Calculated properties

formula	symmetry	method	result	measured
NaLiB2O4	P2_1/c	r2SCAN	ρ 2.45 g cm⁻³; formation energy ΔEcp relative to the most competing phases 29 meV atom⁻¹; cohesive energy of the solid 5.77 eV/atom	-
Bi2O2(NO3)(OH)	Cm	optB86b-vdW	ρ 6.85 g cm⁻³	-
Na2Fe5F12	P-1	r2SCAN+U	ρ 3.49 g cm⁻³; formation energy ΔEcp relative to the most competing phases 57 meV atom⁻¹	-
A15 Mo3Si	-	PBE	ΔEf -0.32 eV/atom	formation enthalpy -113 kJ/mol, or -0.293 eV/atom
sphalerite-type CuF	-	r2SCAN+rVV10	site magnetic moment (max.) 0.06 μ_B; volume magnetization μ0M 0.03 T; magnitude of the spin polarisation P at the Fermi energy 56 %	-
Cs5Au2Bi	R-3m	PBE	net magnetization 0.00 μ_B/atom	-
CuFeO3	Imm2	r2SCAN	atomic volume 11.0 Å³ per atom	-
V3Mo3Ge2	R32	r2SCAN	net magnetization 0.00 μ_B/atom	-